[HSE06 ΔSCF on r2SCAN+rVV10 geometries] β-Si3N4(0001) surface with 6.0 OH and 6.0 NH groups per nm², Cl atom (bonded to Al; accepting an H bond from N, accepting 2 H bonds from O) of intact adsorbed AlMe2Cl, adsorbed at an areal density of 0.67/nm² (remark: not checked against measurements; the surface is metastable, as it has a lower form; a bond of the surface opens): core-level Cl 2p3/2 binding-energy shift relative to Cl bonded to Al in gaseous AlMe2Cl = -1.56 eV